DFT results

compound  symmetry  system  theory  near-Fermi-level density of states (DOS, window half-width ≈ 0.4 eV) [states/eV per atom]
tetragonal YRu2Ge2  I4/mmm, No. 139  antimony-on-germanium substitution (Sb_{Ge}), substitution level 1/10  r2SCAN+SOC  0.478